Computed values

Q: What does GGA-PBEsol give for Zn at the (11-22)[1-100] symmetric tilt grain boundary in hcp Ru (one solute atom per 0.95 nm²) (remark: the same calculation in r2SCAN missed its lab check)?
A: The min E_seg vs. substitutional solute in bulk Ru (E_seg < 0: segregation favored) is -0.36 eV.

Task: estimate the RPBE result for interfacial S in the Ru(0001)/Ti-TiN(111) coincidence interface (Ti-terminated TiN) (solute coverage 1 atom per 1.01 nm², 16:13 coincidence cell, 13.9° rotation, TiN strained 0.3% and 0.3%) (remark: not checked against measurements; an idealized interface, with no sites tried inside the TiN).
Answer: min E_seg vs. substitutional solute in bulk Ru (E_seg < 0: segregation favored) -1.72 eV

Task: estimate the r²SCAN result for Mg at the Ru(0001)/β-Si3N4(0001) coincidence interface (substituting for Ru on the interface plane, one solute atom per 1.58 nm², matched at 25:3 surface cells, rotated by 30°, Si3N4 strained by 2.6% and 2.6%) (remark: not checked against measurements; an idealized interface, with no sites tried inside the Si3N4).
Answer: solute binding energy relative to a substitutional site in bulk Ru, negative if bound -1.97 eV

Q: What does r²SCAN give for Zn at the coincidence interface of Ru(0001) with Al-terminated α-Al2O3(0001) (substitutional solute on the Ru sublattice at 1.0 Å from the interfacial plane, 0.76 nm² per solute, 3:1 supercell matching, rotation 30°, in-plane strain in Al2O3 of -1.6% and -1.6%) (remark: not checked against measurements; an idealized interface, with no sites tried inside the Al2O3; the cell's two interfaces act on each other across the thin layer)?
A: The solute binding energy relative to a substitutional site in bulk Ru, negative if bound is -0.84 eV.

Q: What does r²SCAN give for Mo segregated to the coincidence interface between Ru(0001) and O-terminated alpha-quartz SiO2(0001) (substituting on the most compressed Ru site, one solute atom per 0.82 nm², matched at 13:4 surface cells, rotated by 13.9°, SiO2 strained by -0.9% and -0.9%) (remark: not checked against measurements; an idealized interface, with no sites tried inside the SiO2)?
A: The solute binding energy relative to a substitutional site in bulk Ru, negative if bound is -0.79 eV.